First-principles data

At the r²SCAN level, Y2Ga2Al3 (C2/m) shows a ρλ figure of merit along the worst transport axis of 30.2 ×10⁻¹⁶ Ω m². At the r²SCAN level, La3NiRh6Pt2 (R-3m) shows a ρλ figure of merit along the worst transport axis of 22.1 ×10⁻¹⁶ Ω m². At the r²SCAN level, NbCuGa2 (P4/mmm) shows a ρλ figure of merit along the worst transport axis of 17.3 ×10⁻¹⁶ Ω m². According to r²SCAN, Ca4PdAl3 (Pmm2) has a ρλ figure of merit along the worst transport axis of 51.3 ×10⁻¹⁶ Ω m². At the r²SCAN level, HfRhAs (Pnma) shows a ρλ figure of merit along the worst transport axis of 266 ×10⁻¹⁶ Ω m². At the r²SCAN level, La3Ir4Ga2 (C2/m) shows a ρλ figure of merit along the worst transport axis of 36.4 ×10⁻¹⁶ Ω m². At the r²SCAN level, SrCu3Ga2 (P6/mmm) shows a ρλ figure of merit along the worst transport axis of 15.0 ×10⁻¹⁶ Ω m². At the r²SCAN level, Y4CuAg3 (P4/mmm) shows a ρλ figure of merit along the worst transport axis of 16.5 ×10⁻¹⁶ Ω m².